Computed values

otherwise H-saturated Si(001)(2×1) containing SB steps without rebonding, reaction PH3(g) → PH2* + H* (dissociative adsorption) at two neighbouring atoms of a step's edge (bare Si and bare Si), cell cross-section 4.73 nm² parallel to the surface by rev-vdW-DF2//r2SCAN+rVV10 (remark: r2SCAN+rVV10 missed its lab check on barriers; a spin crossing wasn't calculated) => transition-state energy relative to the adsorbed state 0.10 eV, ETS relative to separated reactants -0.90 eV, reverse reaction barrier 1.53 eV
α-cristobalite SiO2(101) with 4.9 F per nm², etch step (*O)2SiF2 + CF4(g) → (*O)SiF3 + *OCF3 (CF4 breaking the Si-O back bond; once the site has reacted with 1 HF), 1.63 nm² cell by rev-vdW-DF2//r2SCAN+rVV10 (remark: r2SCAN+rVV10 missed its lab check on barriers) => intrinsic activation barrier (referenced to the adsorbed reactants) 3.16 eV, TS energy relative to isolated reactants 2.99 eV, activation energy of the reverse reaction 2.39 eV, ΔE‡_overall (maximum of Ej − Ei with state j after state i) 3.16 eV